Within r2SCAN+rVV10, Al1 B2 Bi1 O6 (C2, No. 5) is found to have a ρ of 4.81 g/cm³, a decomposition energy (negative if stable) of 54 meV per atom and an E_coh per atom of 6.09 eV/atom. LiTiO2 (Fd-3m) was studied in DFT (r2SCAN), where its ρ equals 4.00 g/cm³, its decomposition energy (negative if stable) equals 38 meV per atom, its E_coh per atom equals 5.82 eV/atom and its DOS at the Fermi level equals 0.43 per eV per atom. Experiment gives LiTiO2 (Fm-3m) a density of 3.8 g/cm³ (powder, cubic, disordered Li and Ti). Ca3 Li8 N12 Si4 Sr3 (P2, No. 3) was studied in DFT (r2SCAN), where its ρ equals 3.40 g/cm³, its decomposition energy (negative if stable) equals 13 meV per atom and its E_coh per atom equals 4.45 eV/atom. Within DFT (r2SCAN), aluminum tantalate (C2/m, No. 12) is found to have a ρ of 6.41 g/cm³, a decomposition energy (negative if stable) of 10 meV per atom and an E_coh per atom of 7.00 eV/atom. When AlTaO4 (alumotantite, Pbcn) is measured, the density is 7.47 g/cm³. Within r2SCAN+rVV10, H3 I1 Na2 O6 (R3, No. 146) is found to have a ρ of 3.65 g/cm³, a decomposition energy (negative if stable) of -21 meV per atom and an E_coh per atom of 3.44 eV/atom. Within DFT (r2SCAN), AuCu3-type LaPd3 is found to have a ρ of 10.26 g/cm³, an E_coh per atom of 4.88 eV/atom and a DOS at the Fermi level of 0.23 per eV per atom. As2 Cd4 La2 Na2 S2 Se3 (R3m, No. 160) was studied in DFT (r2SCAN), where its ρ equals 5.00 g/cm³, its decomposition energy (negative if stable) equals 47 meV per atom, its E_coh per atom equals 3.46 eV/atom and its DOS at the Fermi level equals 0.01 per eV per atom. Within DFT (r2SCAN), Be1 Cu2 Si1 Te4 (I-4, No. 82) is found to have a ρ of 5.59 g/cm³, a decomposition energy (negative if stable) of 8 meV per atom and an E_coh per atom of 3.37 eV/atom. Within r2SCAN+U, tungsten trioxide (I41md, No. 109) is found to have a ρ of 5.62 g/cm³. In the lab, WO3 (P21/c) shows a density of 7.16 g/cm³. B3 Sc2 W1 (Cmcm, No. 63) was studied in DFT (r2SCAN), where its ρ equals 7.13 g/cm³, its decomposition energy (negative if stable) equals 149 meV per atom, its E_coh per atom equals 6.29 eV/atom and its DOS at the Fermi level equals 0.56 per eV per atom. Within r2SCAN+rVV10, Ac2 C2 N1 (C2/m, No. 12) is found to have a ρ of 8.29 g/cm³, a decomposition energy (negative if stable) of 38 meV per atom, an E_coh per atom of 6.24 eV/atom and a DOS at the Fermi level of 0.30 per eV per atom. C4S6 (P21/c) was studied in r2SCAN+rVV10, where its ρ equals 2.10 g/cm³, its decomposition energy (negative if stable) equals 315 meV per atom and its E_coh per atom equals 4.61 eV/atom. CsTaW8Se6S12 (P63/mmc) was studied in r2SCAN+rVV10, where its ρ equals 6.08 g/cm³, its decomposition energy (negative if stable) equals 27 meV per atom and its E_coh per atom equals 5.51 eV/atom. CuBe2AlS4 (Pc) was studied in DFT (r2SCAN), where its ρ equals 3.01 g/cm³, its decomposition energy (negative if stable) equals 21 meV per atom and its E_coh per atom equals 4.44 eV/atom. B4 Sn2 Ti3 (P-3m1, No. 164) was studied in DFT (r2SCAN), where its ρ equals 6.16 g/cm³, its decomposition energy (negative if stable) equals 96 meV per atom, its E_coh per atom equals 5.77 eV/atom and its DOS at the Fermi level equals 0.26 per eV per atom. Ag2 Hg3 Pt2 (I4/mmm, No. 139) was studied in DFT (r2SCAN), where its ρ equals 15.04 g/cm³, its decomposition energy (negative if stable) equals 158 meV per atom, its E_coh per atom equals 2.60 eV/atom and its DOS at the Fermi level equals 0.32 per eV per atom. Within DFT (r2SCAN), Ni3BeAlSi (P3m1) is found to have a ρ of 6.35 g/cm³, a decomposition energy (negative if stable) of 42 meV per atom, an E_coh per atom of 4.87 eV/atom and a DOS at the Fermi level of 0.39 per eV per atom. Al1 Ga1 O2 (Pna21, No. 33) was studied in DFT (r2SCAN), where its ρ equals 3.76 g/cm³, its decomposition energy (negative if stable) equals 221 meV per atom and its E_coh per atom equals 5.32 eV/atom. Within DFT (r2SCAN), Ta2Se3 (P21/m) is found to have a ρ of 9.77 g/cm³, a decomposition energy (negative if stable) of 19 meV per atom, an E_coh per atom of 5.55 eV/atom and a DOS at the Fermi level of 0.38 per eV per atom. Measurements on Ta2Se3 (P21/m) find a density of 10.04 g/cm³ (Mo2S3 type, X-ray density, X-ray diffraction). Ca7 Ga16 Ni1 S16 Se16 (P2, No. 3) was studied in r2SCANh, where its ρ equals 4.04 g/cm³ and its decomposition energy (negative if stable) equals 56 meV per atom. Li3HfSnN3 (P3m1) was studied in r2SCAN+rVV10, where its ρ equals 6.30 g/cm³, its decomposition energy (negative if stable) equals 43 meV per atom and its E_coh per atom equals 4.65 eV/atom. Within r2SCAN+U, Mo3 Ni2 O12 (C2/c, No. 15) is found to have a ρ of 3.75 g/cm³ and a decomposition energy (negative if stable) of 128 meV per atom. Within DFT (r2SCAN), Al1 Fe1 Os1 V1 (F-43m, No. 216) is found to have a ρ of 10.72 g/cm³, a decomposition energy (negative if stable) of 29 meV per atom and an E_coh per atom of 5.68 eV/atom. Within DFT (r2SCAN), Mo5N3 (P63/mmc) is found to have a ρ of 9.44 g/cm³, a decomposition energy (negative if stable) of 32 meV per atom, an E_coh per atom of 5.69 eV/atom and a DOS at the Fermi level of 0.65 per eV per atom. Within DFT (r2SCAN), Cu2 K4 S1 Te2 (P-1, No. 2) is found to have a ρ of 3.27 g/cm³, a decomposition energy (negative if stable) of 49 meV per atom and an E_coh per atom of 2.96 eV/atom. Within r2SCAN+rVV10, H2SiCO (P-62m, No. 189) is found to have a ρ of 1.93 g/cm³, a decomposition energy (negative if stable) of 54 meV per atom and an E_coh per atom of 5.07 eV/atom. Cs8Sn7PoI8O48 (P3) was studied in r2SCANh, where its ρ equals 4.86 g/cm³. Ni3RhTe8 (R-3) was studied in DFT (r2SCAN), where its ρ equals 7.97 g/cm³, its decomposition energy (negative if stable) equals 54 meV per atom, its E_coh per atom equals 3.36 eV/atom and its DOS at the Fermi level equals 0.35 per eV per atom. Ir8 Na1 Rb1 Si8 Sr3 (I4mm, No. 107) was studied in r2SCAN+rVV10, where its ρ equals 8.81 g/cm³, its E_coh per atom equals 5.90 eV/atom and its DOS at the Fermi level equals 0.296 per eV per atom. Within DFT (r2SCAN), Nb1 W3 (Cmcm, No. 63) is found to have a ρ of 16.38 g/cm³, a decomposition energy (negative if stable) of 10 meV per atom, an E_coh per atom of 7.64 eV/atom and a DOS at the Fermi level of 0.36 per eV per atom. Ca2 Se1 Te1 (P63/mmc, No. 194) was studied in r2SCAN+rVV10, where its ρ equals 4.12 g/cm³, its decomposition energy (negative if stable) equals 34 meV per atom and its E_coh per atom equals 4.51 eV/atom. Pd4Ga3Sb (P21) was studied in DFT (r2SCAN), where its ρ equals 9.78 g/cm³, its decomposition energy (negative if stable) equals 94 meV per atom, its E_coh per atom equals 3.93 eV/atom and its DOS at the Fermi level equals 0.34 per eV per atom.